{"compound": "hydroxylated monoclinic HfO2(-111), with 2.3 terminal OH and 2.3 bridging OH per nm²", "system": "surface O atom (bonded to Hf, and to Hf of the adsorbate; accepting an H bond from O; level with the adsorbate-free surface's top heavy atom) beside the adsorbed product of the step O-Hf(OMe)3* + H2O → O-Hf(OH)(OMe)2* + MeOH (earlier: Hf(OMe)4 monomer binds at O-H and loses OMe as MeOH), coverage 0.76 per nm²", "method": "r²SCAN ΔSCF on r²SCAN+rVV10 geometries", "remark": "its lab check passed, but had no case like this; the product may have lower forms", "core-level O 1s binding energy (from the vacuum level of the adsorbate-free surface, calibrated to one measured line) [eV]": 535.08, "core-level O 1s binding-energy shift (relative to the substrate's own line) [eV]": -0.12, "initial-state part of the O 1s shift (relative to the substrate's own line) [eV]": -0.29, "final-state (screening) part of the O 1s shift (relative to the substrate's own line) [eV]": 0.17}
{"compound": "silicon (100) surface in the 2×1 reconstruction with one hydrogen atom bonded to each dimer atom", "system": "O atom (in C5H13AlO; bonded to C and Al, and to Si of the surface) of reacted AlMe2(OiPr) (inserted into a surface Si-Si bond), 0.85 nm⁻² coverage", "method": "PBEsol ΔSCF on r²SCAN+rVV10 geometries", "remark": "its lab check passed, but had no case like this; other products may be lower", "core-level O 1s binding energy (from the vacuum level of the adsorbate-free surface, calibrated to one measured line) [eV]": 537.66}
{"compound": "amorphous SiO2 with a surface OH density of 4.1 nm⁻²", "system": "O atom (in H2HfO2; bonded to H and Hf; one of 2 alike) of the adsorbed product of the step O-H* + O-Hf(OH)3* → (O)2Hf(OH)2* + H2O (earlier: HfCl4 binds at O-H and loses Cl as HCl, then H2O replaces the grafted group's Cl with OH, releasing HCl (three times)), 0.69 nm⁻² coverage", "method": "r²SCAN ΔSCF on r²SCAN+rVV10 geometries", "remark": "its lab check passed, but had no case like this; one small patch, and a learned potential made the glass; the surface is metastable, as it has a lower form; the product may have lower forms", "core-level O 1s binding energy (from the vacuum level of the adsorbate-free surface, calibrated to one measured line) [eV]": 537.96, "core-level O 1s binding-energy shift (relative to the substrate's own line) [eV]": -0.25, "initial-state part of the O 1s shift (relative to the substrate's own line) [eV]": -0.40, "final-state (screening) part of the O 1s shift (relative to the substrate's own line) [eV]": 0.15}
{"compound": "bare (0001) surface of α-Al2O3", "system": "surface O atom (bonded to 3 Al, and to Si of the adsorbate; 0.1 Å above the adsorbate-free surface's top heavy atom; one of 3 alike) beside reacted Si2Cl6 (split into Cl5Si2 (on Al and O) and Cl (on Al)), 0.73 nm⁻² coverage", "method": "r²SCAN ΔSCF on r²SCAN+rVV10 geometries", "remark": "its lab check passed, but had no case like this; other products may be lower", "core-level O 1s binding energy (from the vacuum level of the adsorbate-free surface, calibrated to one measured line) [eV]": 536.78, "core-level O 1s binding-energy shift (relative to the substrate's own line) [eV]": 1.44, "initial-state part of the O 1s shift (relative to the substrate's own line) [eV]": 1.56, "final-state (screening) part of the O 1s shift (relative to the substrate's own line) [eV]": -0.12}
{"compound": "(2×2)-O/Ru(0001) (0.25 ML, hcp hollow)", "system": "surface O atom (bonded to 3 Ru, and to Mo of the adsorbate; 0.1 Å above the adsorbate-free surface's top heavy atom) beside intact adsorbed Mo(NMe2)4, 0.99 nm⁻² coverage", "method": "PBEsol ΔSCF on r²SCAN+rVV10 geometries", "remark": "its lab check passed, but had no case like this; partly dissociated, with a bond stretched by over 18%", "core-level O 1s binding energy (from the Fermi level, calibrated to one measured line) [eV]": 530.91}
{"compound": "bare Ir(111)", "system": "O atom (bonded to S) of intact adsorbed SO2, coverage 0.98 per nm²", "method": "PBEsol ΔSCF on r²SCAN+rVV10 geometries", "core-level O 1s binding energy (from the Fermi level, calibrated to one measured line) [eV]": 530.15}
{"compound": "clean (100) surface of TiN", "system": "O atom (bonded to H and S, and to Ti of the surface) of intact adsorbed MeSO3H, 0.86 nm⁻² coverage", "method": "RPBE ΔSCF on r²SCAN+rVV10 geometries", "remark": "its lab check passed, but had no case like this; at best metastable, as a reacted form is lower", "core-level O 1s binding energy (from the Fermi level, calibrated to one measured line) [eV]": 534.78}
{"compound": "bare r-SnO2(110) (rutile phase)", "system": "surface O atom (bonded to 2 Sn, and to Mo of the adsorbate; 0.1 Å below the adsorbate-free surface's top heavy atom) beside the adsorbed product of the step MoO2Cl2 → MoO2Cl* + Cl*, 0.78 nm⁻² coverage", "method": "r²SCAN ΔSCF on r²SCAN+rVV10 geometries", "remark": "its lab check passed, but had no case like this; the product may have lower forms", "core-level O 1s binding energy (from the vacuum level of the adsorbate-free surface, calibrated to one measured line) [eV]": 537.24, "core-level O 1s binding-energy shift (relative to the substrate's own line) [eV]": 0.30, "initial-state part of the O 1s shift (relative to the substrate's own line) [eV]": 0.44, "final-state (screening) part of the O 1s shift (relative to the substrate's own line) [eV]": -0.14}
{"compound": "gaseous ethoxytrimethylsilane (SiMe3(OEt))", "system": "O atom (bonded to C and Si), free gas-phase molecule", "method": "r²SCAN ΔSCF on r²SCAN+rVV10 geometries", "core-level O 1s binding energy (from the vacuum level, calibrated to one measured line) [eV]": 537.34, "core-level O 1s binding-energy shift (relative to O bonded to 2 H in gaseous H2O) [eV]": -2.56, "initial-state part of the O 1s shift (relative to O bonded to 2 H in gaseous H2O) [eV]": -0.65, "final-state (screening) part of the O 1s shift (relative to O bonded to 2 H in gaseous H2O) [eV]": -1.91}
{"compound": "AlN(0001) slab with a mixed top termination of 75% Al–OH and 25% Al–H2O", "system": "surface O atom (bonded to H and Al; accepting an H bond from O, donating an H bond to Cl; 0.1 Å below the adsorbate-free surface's top heavy atom) beside reacted HfCl4 (split into Cl3Hf (on O) and Cl (with no bond to the surface)), 1.00 nm⁻² coverage", "method": "r²SCAN ΔSCF on r²SCAN+rVV10 geometries", "remark": "its lab check passed, but had no case like this; the slab has an unscreened polarization field; the surface is metastable, as it has a lower form; the slab's own field lowers the top's lines by roughly 0.55 eV against the substrate's; other products may be lower", "core-level O 1s binding energy (from the vacuum level of the adsorbate-free surface, calibrated to one measured line) [eV]": 535.91}
{"compound": "clean (110) surface of RuAl", "system": "O atom (in C4O4W; bonded to C, and to Ru of the surface; O-C 1.19 Å, O-surface Ru 2.29 Å) of reacted W(CO)6 (split into C4O4W (on Al and Ru) and 2 × CO (on Ru)), 1.00 nm⁻² coverage", "method": "r²SCAN ΔSCF on r²SCAN+rVV10 geometries", "remark": "its lab check passed, but had no case like this; other products may be lower", "core-level O 1s binding energy (from the Fermi level, calibrated to one measured line) [eV]": 531.66}
{"compound": "bare non-crystalline InGaZnO4", "system": "surface O atom (bonded to 3 Ga; 1.5 Å below the surface's top heavy atom)", "method": "HSE06 ΔSCF on r²SCAN+rVV10 geometries", "remark": "its lab check passed, but had no case like this; one small patch, and a learned potential made the glass", "core-level O 1s binding energy (from the vacuum level, calibrated to one measured line) [eV]": 537.17, "core-level O 1s binding-energy shift (relative to the substrate's own line) [eV]": 1.12}
{"compound": "CoSi2(111) without adsorbates, its outer trilayer consisting of one Co plane between two Si planes", "system": "O atom (bonded to 3 Si of the surface) of reacted O3 (split into 2 × O (on Si) and O (on Co and Si)), 0.91 nm⁻² coverage", "method": "r²SCAN ΔSCF on r²SCAN+rVV10 geometries", "remark": "its lab check passed, but had no case like this; other products may be lower", "core-level O 1s binding energy (from the Fermi level, calibrated to one measured line) [eV]": 531.29}
{"compound": "TiN(001)/a-SiO2/TiN(001) stack with 1.7 extra O atoms per nm²", "system": "O atom (bonded to 2 Si at 1.62 to 1.71 Å with an angle of 96°; 2.5 Å from the defect's centre; 3.8 Å into the amorphous SiO2 from the electrode's outer plane) at interstitial H (2.0 Å into the amorphous SiO2 from the electrode's outer plane) in a stack", "method": "LAK ΔSCF on r²SCAN geometries", "remark": "atoms' shifts narrowly missed their lab check; one small model of the interface; the oxide's binding energies are probably too high", "core-level O 1s binding energy (from the Fermi level, calibrated to one measured line) [eV]": 531.59}